Calculated properties

When interstitial O in the SiO2/Si(001) interface region (1.3 Å into the Si from interface 1, bonded to 2 Si at charge 0) is calculated with TASK (remark: one site in one model; shallow levels aren't counted; the defect moves or rebonds away from this site), the most stable charge state over the full Si bandgap is 0.00 e.

We ran HSE06 on a regular Si-Si bond with added H and OH near the interface of Si4O5N2 on Si(001) (1.0 Å into the Si from interface 1) (remark: one site in one model; shallow levels aren't counted; a lower structure may be missing) and found that its most stable charge state over the full Si bandgap is 0.00 e.